Q: What does HSE06 give for Ag₂O₃ (#43) (spin-paired calculation)?
A: The computed least direct gap is 2.12 eV and the density is 6.90 g/cm³.
Experimentally, Ag2O3 (Fdd2) has a density of 7.084 g/cm³.

Q: What does HSE06 give for Cs2ZrSe3 (Cmcm)?
A: The computed least direct gap is 2.14 eV.

Q: What does HSE06 give for Rb4CdI6 (Im-3m)?
A: The computed least direct gap is 3.78 eV.

Task: estimate the HSE06 result for As₂S₃ (#185).
Answer: computed least direct gap 2.82 eV
Experimentally, As2S3 (phase not stated) has a smallest direct gap of 2.9 eV (single crystal, 10 K, strong direct-transition edge, optical absorption).

Q: What does HSE06 give for BF₂H (#152)?
A: The computed least direct gap is 9.29 eV.

Q: What does r2SCAN+rVV10 give for AuInS₂ (#166)?
A: The computed least direct gap is 1.51 eV.

Task: estimate the HSE06 result for SSe₃SnTl₄ (#9).
Answer: computed least direct gap 1.85 eV

Q: What does rev-vdW-DF2 give for KAuO2 (Pmmm)?
A: The computed least direct gap is 1.54 eV.

Task: estimate the r2SCAN+U+rVV10 result for hexagonal CoO.
Answer: computed least direct gap 1.26 eV

Task: estimate the HSE06 result for ZnNi2TeO6 (R3).
Answer: computed least direct gap 3.07 eV

Task: estimate the HSEsol result for La₃SbSe₃ (#62).
Answer: computed least direct gap 0.80 eV, computed band gap with spin-orbit coupling 0.68 eV, density 6.12 g/cm³ and energy above competing phases 135 meV/atom

Task: estimate the HSE06 result for MgN₂Zn₂ (#164).
Answer: computed least direct gap 1.45 eV and density 5.56 g/cm³

Task: estimate the r²SCAN result for Ca₄Cu₃P₅Zn₂ (#194).
Answer: computed least direct gap 0.52 eV

Q: What does HSE06 give for InIrS (#31)?
A: The computed least direct gap is 1.33 eV.

Task: estimate the HSE06 result for S₅SnTi₂ (#12).
Answer: computed least direct gap 0.90 eV

Task: estimate the r2SCAN+D4 result for NO₂ (#11).
Answer: computed least direct gap 2.38 eV